crystal & case & method & remark & result \\
\hline
amorphous SiO2 with 4.1 OH per nm² & reaction [C2H3O2]* + AlMe2(OiPr) → Me* + [C2H3O2]AlMe(OiPr) (AlMe2(OiPr) = isopropoxodimethylaluminium) at a full inhibitor layer of acetic acid (bound by AcOH + OH* → C2H3O2* + H2O; 3.4 per nm²), less one molecule per cell,, 1.45 nm² cell & rev-vdW-DF2//r2SCAN+rVV10 & not checked against measurements; a higher saddle may lie on the way; an unconfirmed saddle; one patch of a glass that a learned potential made; the slab has a lower form & energy of the transition state with respect to the separated reactants 0.30 eV; surface reaction barrier starting from the adsorbed state 1.55 eV \\
amorphous Si₃N₄ surface with 4.3 NH₂ nm⁻² and 4.3 NH nm⁻² & reaction N-H* + Ru(EtCp)2 → N-Ru(EtCp)* + EtCpH (Ru(EtCp)2 = bis(ethylcyclopentadienyl)ruthenium) at a full inhibitor layer of CF3COOH (bound by CF3COOH + NH2* → C2O2F3* + NH3; 3.4 per nm²), less one molecule per cell,, 1.16 nm² cell & optB88-vdW//r2SCAN+rVV10 & not checked against measurements; its edge-sharing tetrahedra may be unusually reactive; one patch of a glass that a learned potential made; the slab has a lower form & energy of the transition state with respect to the separated reactants 1.78 eV; surface reaction barrier starting from the adsorbed state 2.91 eV; TS energy on the inhibited surface relative to that on the uninhibited surface, each at its best site 0.49 eV; ΔE, separated reactants → adsorbed products 1.11 eV; reaction energy between isolated reactants and isolated products 2.13 eV \\
pristine Cu(111) & reaction Hf(NMe2)4 → C8H23HfN4* + H* (by C-H scission; Hf(NMe2)4 = tetrakis(dimethylamido)hafnium) at a full inhibitor layer of benzotriazole (bound by benzotriazole → C6H4N3* + ½ H2; 4.7 per nm²), less one molecule per cell,, 1.48 nm² cell & r2SCAN+rVV10 & not checked against measurements; the inhibitors move aside, over an unknown barrier & energy of the transition state with respect to the separated reactants 0.84 eV; surface reaction barrier starting from the adsorbed state 1.50 eV; ΔE, separated reactants → adsorbed products -0.37 eV \\
pristine Ru(0001) & reaction C2H5O* + H2 → EtOH + H* at a full inhibitor layer of ethanol (bound by EtOH → C2H5O* + ½ H2; 5.7 per nm²), 1.57 nm² cell & RPBE//r2SCAN+rVV10 & r2SCAN+rVV10 missed its lab check on layers' densities and losses; a barrierless path may exist; a higher saddle may lie on the way & energy of the transition state with respect to the separated reactants 0.47 eV; highest energy barrier from a minimum lying on the path itself 1.08 eV \\
pristine Mo(110) & reaction Mo(C6H6)2 → C12H11Mo* + H* (by C-H scission) at a full inhibitor layer of acetic acid (bound by AcOH → C2H3O* + O* + ½ H2; 3.9 per nm²), 1.54 nm² cell & optB88-vdW//r2SCAN+rVV10 & not checked against measurements; a structure isn't fully relaxed; the top may be a constrained point on the way into the layer & energy of the transition state with respect to the separated reactants 1.24 eV; TS energy on the inhibited surface relative to that on the uninhibited surface, each at its best site 3.87 eV \\
organosilica glass (SiCOH) with equimolar CH3 and Si (model composition Si₂₂C₂₂O₃₃H₆₆) & reaction Si-CH3 + NH3 → Si-NH2 + CH4 of one molecule with one Si-CH3 bond, at one 1.84 Å bond picked as typical, with the attacked Si bonded to 3 O and 1 C, and the leaving C to 3 H and 1 Si at angles of 109°, 111° and 113° to the bond & r2SCAN on r2SCAN+rVV10 geometries & barely checked against measurements; the glass is a bond-switching model; probably about 0.2 eV too low, to judge by coupled cluster on molecules & ETS (vs. free gas + empty glass) 2.48 eV \\
a-Ta₂O₅ (4.7 OH/nm²) & reaction O-H* + MoCl5 → O-MoCl4* + HCl at a full inhibitor layer of acetic acid (bound by AcOH + OH* → C2H3O2* + H2O; 3.9 per nm²), less one molecule per cell,, 1.27 nm² cell & HSE06-D3(BJ)//r2SCAN+rVV10 & not checked against measurements; one patch of a glass that a learned potential made; the slab has a lower form & energy of the transition state with respect to the separated reactants -0.87 eV; surface reaction barrier starting from the adsorbed state 0.95 eV; TS energy on the inhibited surface relative to that on the uninhibited surface, each at its best site 1.59 eV; ΔE, separated reactants → adsorbed products -1.97 eV; reaction energy between isolated reactants and isolated products -1.65 eV \\
2×1-reconstructed clean Si(001) & reaction SiH2(g) → SiH2* (addition to dangling bonds; the Si atom bridges the two sites) at neighbouring atoms of two dimers in one row (bare Si and bare Si), 2.36 nm² cell & r2SCAN+rVV10 & this method missed its lab check on barriers; a lower path may exist; a state with two lone dangling bonds may have a lower, spin-polarized form; a structure isn't fully relaxed & ETS − E(separated reactants) -2.57 eV \\